DFT results

Crystal	Symmetry	Method	Result
betaII-lithium iron silicate	-	r²SCAN+U	maximum longitudinal piezoelectric constant e33 1.11 C m⁻²; maximum longitudinal piezoelectric coefficient d33 11.1 pC/N; largest shear component of the piezoelectric tensor dij 14.2 pC/N; dh 2.3 pC/N; minimum principal strain per unit electric field along the polar axis -4.9 pC/N; highest e31,f of a substrate-clamped film 1.07 C m⁻²
Cd5OS4	#36	r²SCAN+rVV10	maximum longitudinal piezoelectric constant e33 0.68 C m⁻²; maximum longitudinal piezoelectric coefficient d33 15.7 pC/N; maximum longitudinal piezoelectric voltage coefficient 150.5 mV m/N; largest shear component of the piezoelectric tensor dij 25.8 pC/N; dh 0.6 pC/N; highest piezoelectric coupling k² for thickness-longitudinal vibration 5.1 %
silver thiophosphate	#31	r2SCAN meta-GGA	maximum longitudinal piezoelectric constant e33 0.76 C m⁻²; highest e31,f of a substrate-clamped film 1.11 C m⁻²